{"compound": "bare m-HfO2(-111) surface", "system": "reaction Hf* + 4 CH3SH(g) → Hf vacancy holding 4 H + Hf(SCH3)4(g) at a top Hf atom (originally bonded to 6 O), 1.31 nm² cell", "method": "r²SCAN+rVV10", "remark": "this method missed its lab check on which materials etch; the last uptake includes an O atom's return to its site", "energy change of the overall reaction per etched atom [eV]": 1.13}
{"compound": "unsupported (-201) thin film of β-phase (C2/m) Ga2O3 with a thickness of 10 cation layers", "system": "indexed on a 12.2 × 3.0 × 5.8 Å cell, bare", "method": "r²SCAN+rVV10", "remark": "not checked against measurements", "d_1,2 (cation layers numbered from the surface, mean of both surfaces) [angstrom]": 1.345, "d_2,3 (cation layers numbered from the surface, mean of both surfaces) [angstrom]": 3.029, "d_3,4 (cation layers numbered from the surface, mean of both surfaces) [angstrom]": 1.834, "d_4,5 (cation layers numbered from the surface, mean of both surfaces) [angstrom]": 2.851, "d_5,6 (cation layers numbered from the surface, mean of both surfaces) [angstrom]": 1.824}